* Ba$_3$As$_{14}$ [No. 14]: r2SCAN+rVV10 formation enthalpy -0.57 eV per atom
* Ti2IBr3 [Pmn21]: r2SCAN+U+rVV10 formation enthalpy -1.34 eV per atom
* Zn$_2$MoO$_4$(TeO$_3$) [No. 4]: r²SCAN formation enthalpy -1.69 eV per atom
* tetragonal perovskite SRO [No. 140]: r²SCAN formation enthalpy -2.05 eV per atom
* In0.625Mn0.375N [P63mc], random alloy: r²SCAN formation enthalpy -0.12 eV per atom
* BiAuTe$_2$ [No. 62]: r2SCAN+rVV10 formation enthalpy -0.06 eV per atom
* Co$_2$V$_2$O$_5$(SeO$_3$)$_2$ [No. 11]: r2SCAN+U formation enthalpy -1.61 eV per atom
* CuGa0.25B0.75Se2 [I-42d], random alloy: r²SCAN formation enthalpy -0.26 eV per atom
* Mg3CdTe4 [P-43m]: r2SCAN+rVV10 formation enthalpy -0.90 eV per atom
* RbOsH2Br8 [P-1]: r2SCAN+rVV10 formation enthalpy -0.54 eV per atom
* Ge0.119Ti0.881O2 [P42/mnm], random alloy: r²SCAN formation enthalpy -3.13 eV per atom
* silver metasilicate [No. 19]: r²SCAN formation enthalpy -1.58 eV per atom
* Al$_{0.25}$Pd$_{0.75}$F$_3$ [No. 167], randomly mixed alloy: r²SCAN formation enthalpy -2.04 eV per atom
* YInBr6 [C2]: r2SCAN+rVV10 formation enthalpy -1.56 eV per atom
* V$_{0.233}$Mn$_{0.767}$B [No. 63], randomly mixed alloy: r²SCAN formation enthalpy -0.53 eV per atom
* Mn$_3$O(PO$_4$)$_3$ [No. 11]: r²SCAN formation enthalpy -2.15 eV per atom
* Co2Fe0.25Hf0.75Al [Fm-3m], random alloy: r²SCAN formation enthalpy -0.47 eV per atom
* Mo0.238Cr0.762Si2 [P6222], random alloy: r²SCAN formation enthalpy -0.28 eV per atom
* YWC$_2$ [No. 62]: r²SCAN formation enthalpy -0.38 eV per atom
* BaCaNi3 [P3m1]: r2SCAN+rVV10 formation enthalpy -0.02 eV per atom
* Fe$_{0.75}$Sc$_{0.25}$F$_3$ [No. 167], randomly mixed alloy: r2SCAN+U formation enthalpy -3.04 eV per atom
* Y$_3$Ir [No. 62]: r²SCAN formation enthalpy -0.60 eV per atom
* CrV2Te6 [C2/m]: r2SCAN+rVV10 formation enthalpy -0.41 eV per atom
* trigonal lithium niobate: r²SCAN formation enthalpy -2.80 eV per atom; vs lab value: formation enthalpy -1338 kJ/mol